Computed values

Compound; Space group; System; Method; Remark; Volume [A^3/atom]
SrZrFe4Ge4; C2/m, no. 12; moments aligned ferromagnetically; GGA-PBEsol; -; 16
MoGa6; Fm-3m, no. 225; -; HSE; -; 17
Pb3Mn5S8; P3m1; -; PET-OMat-S (machine-learned potential); not the ground state; 27
VCr2B4; Immm, no. 71; -; GGA-PBEsol; -; 8
KCd2Zn2As3; R-3m, no. 166; -; vdW-DF-cx; -; 24
ordered Ge1.5Si1.5N4; R3, no. 146; +3% uniaxial deformation along [0001]; r²SCAN; -; 11
Co7Ni5; Pmm2, no. 25; +1% uniaxial deformation along [001]; MACE-MPA-0 (machine-learned potential); -; 11
Sc3Ti5N8; R-3m, no. 166; -; MACE-MPA-0 (machine-learned potential); -; 10
MoIrCu2Al2; Fmm2, no. 42; -; GGA-PBEsol; -; 14
Hf4Zr2CoBi2; Amm2, no. 38; -; GGA-PBEsol; -; 21
MgAl2Se4; Ima2, no. 46; ordered, space group Ima2; HSE; -; 25
PtCu3Al6; P3m1, no. 156; -; PET-OMat-S (machine-learned potential); -; 15